DFT results

- SrZn5 [Pnma], r2SCAN structure, axes b < c < a: LAK ballistic conductance per unit area across the (001) plane 0.370 ×10¹⁵ S/m², ballistic conductance per unit area across the (100) plane 0.348 ×10¹⁵ S/m², ballistic conductance per unit area across the (010) plane 0.377 ×10¹⁵ S/m², ballistic conductance per unit area across the (110) plane 0.369 ×10¹⁵ S/m², ballistic conductance per unit area across the (101) plane 0.373 ×10¹⁵ S/m², ballistic conductance per unit area across the (011) plane 0.379 ×10¹⁵ S/m²
- Li5Sn2 intermetallic [R-3m], r2SCAN-relaxed structure: GGA-PBEsol ballistic conductance per unit area across the (0001) plane 0.316 ×10¹⁵ S/m², ballistic conductance per unit area across the (10-10) plane 0.317 ×10¹⁵ S/m², ballistic conductance per unit area across the (11-20) plane 0.311 ×10¹⁵ S/m², ballistic conductance per unit area across the (10-11) plane 0.322 ×10¹⁵ S/m²
- C15 Ir2Sc, r2SCAN-relaxed structure: LAK (remark: the lattice has imaginary phonons at 295 K in one or more functionals) ballistic conductance per unit area across the (001) plane 0.388 ×10¹⁵ S/m², ballistic conductance per unit area across the (110) plane 0.367 ×10¹⁵ S/m², ballistic conductance per unit area across the (111) plane 0.368 ×10¹⁵ S/m²
- palladium telluride (Pd3Te2) [Cmcm], crystal structure from r2SCAN, cell edges a, c, b in order of increasing length: r²SCAN ballistic conductance per unit area across the (001) plane 0.650 ×10¹⁵ S/m², ballistic conductance per unit area across the (100) plane 0.623 ×10¹⁵ S/m², ballistic conductance per unit area across the (010) plane 0.410 ×10¹⁵ S/m², ballistic conductance per unit area across the (110) plane 0.607 ×10¹⁵ S/m², ballistic conductance per unit area across the (101) plane 0.633 ×10¹⁵ S/m², ballistic conductance per unit area across the (011) plane 0.621 ×10¹⁵ S/m²
- SnTi2C MAX phase [P63/mmc]: r2SCAN with spin–orbit coupling (remark: not checked against measurements) ballistic conductance per unit area across the (0001) plane 0.307 ×10¹⁵ S/m², ballistic conductance per unit area across the (10-10) plane 0.638 ×10¹⁵ S/m², ballistic conductance per unit area across the (11-20) plane 0.639 ×10¹⁵ S/m², ballistic conductance per unit area across the (10-11) plane 0.640 ×10¹⁵ S/m², ballistic conductance per area, mean over all planes 0.568 ×10¹⁵ S/m²
- TiRhSi [Pnma], r2SCAN structure, axes b < a < c: r2SCAN with spin–orbit coupling ballistic conductance per unit area across the (111) plane 0.474 ×10¹⁵ S/m²
- AlNb2C MAX phase [P63/mmc]: HSE (remark: not checked against measurements) ballistic conductance per unit area across the (0001) plane 0.254 ×10¹⁵ S/m², ballistic conductance per unit area across the (10-10) plane 0.661 ×10¹⁵ S/m², ballistic conductance per unit area across the (11-20) plane 0.670 ×10¹⁵ S/m², ballistic conductance per unit area across the (10-11) plane 0.654 ×10¹⁵ S/m², ballistic conductance per area, mean over all planes 0.560 ×10¹⁵ S/m²
- hexagonal Laves phase Be2Re, r2SCAN-relaxed structure: r2SCAN with spin–orbit coupling ballistic conductance per unit area across the (0001) plane 0.809 ×10¹⁵ S/m², ballistic conductance per unit area across the (10-10) plane 0.685 ×10¹⁵ S/m², ballistic conductance per unit area across the (11-20) plane 0.684 ×10¹⁵ S/m², ballistic conductance per unit area across the (10-11) plane 0.728 ×10¹⁵ S/m²
- W2NiB2 [Immm], r2SCAN structure, axes a < b < c: HSE ballistic conductance per unit area across the (111) plane 0.396 ×10¹⁵ S/m²
- zirconium copper antimonide (Zr5CuSb3) [P63/mcm], r2SCAN-relaxed structure: LAK ballistic conductance per unit area across the (0001) plane 0.458 ×10¹⁵ S/m², ballistic conductance per unit area across the (10-10) plane 0.219 ×10¹⁵ S/m², ballistic conductance per unit area across the (11-20) plane 0.223 ×10¹⁵ S/m², ballistic conductance per unit area across the (10-11) plane 0.395 ×10¹⁵ S/m²
- barium aluminum germanide (BaAl2Ge2) [I4/mmm], r2SCAN-relaxed structure: r2SCAN with spin–orbit coupling ballistic conductance per unit area across the (001) plane 0.123 ×10¹⁵ S/m², ballistic conductance per unit area across the (100) plane 0.134 ×10¹⁵ S/m², ballistic conductance per unit area across the (110) plane 0.129 ×10¹⁵ S/m², ballistic conductance per unit area across the (101) plane 0.134 ×10¹⁵ S/m², ballistic conductance per unit area across the (111) plane 0.130 ×10¹⁵ S/m²
- Au3Cd5 intermetallic [I4/mcm], r2SCAN-relaxed structure: HSE ballistic conductance per unit area across the (001) plane 0.339 ×10¹⁵ S/m², ballistic conductance per unit area across the (100) plane 0.319 ×10¹⁵ S/m², ballistic conductance per unit area across the (110) plane 0.292 ×10¹⁵ S/m², ballistic conductance per unit area across the (101) plane 0.325 ×10¹⁵ S/m², ballistic conductance per unit area across the (111) plane 0.323 ×10¹⁵ S/m²